{"formula": "Al₈Cr₄Lu", "sg": "I4/mmm, #139", "case": "neutral Lu antisite on the Al site (Lu_Al) (12-fold site), 26-atom supercell", "xc": "PBEsol+DMFT", "largest persistent d-electron local moment in the paramagnet [μ_B]": 0.736, "maximum instantaneous local moment of a d shell [μ_B]": 2.145}
{"formula": "NiSr₂O₃Cl", "sg": "P4/nmm, #129", "case": "(100) face, film thickness 7.6 Å", "xc": "PBEsol+DMFT", "largest persistent d-electron local moment in the paramagnet [μ_B]": 0.997, "maximum instantaneous local moment of a d shell [μ_B]": 1.474, "quasiparticle mass enhancement factor m*/m_b": 3.402}